Th₂IrN₂ (space group I4/mmm, No. 139); GGA-PBEsol; ρph(300 K) along the most conductive axis 9.26 uOhm cm; electrical resistivity anisotropy ratio (max/min) 6.66; electron-phonon resistivity at 77 K in the Ziman approximation 1.83 uOhm cm; temperature coefficient of the phonon-limited resistivity at 300 K 0.40 % per K; τ_Drude(300 K) 18.3 fs; unscreened plasma energy ħω_p calculated with the PBEsol functional 4.55 eV
KSr₂Cu₂ (space group P6̄m2, No. 187); GGA-PBEsol; ρph(300 K) along the most conductive axis 9.04 uOhm cm; electrical resistivity anisotropy ratio (max/min) 1.09; electron-phonon resistivity at 77 K in the Ziman approximation 1.85 uOhm cm; temperature coefficient of the phonon-limited resistivity at 300 K 0.35 % per K; τ_Drude(300 K) 36.7 fs; unscreened plasma energy ħω_p calculated with the PBEsol functional 3.78 eV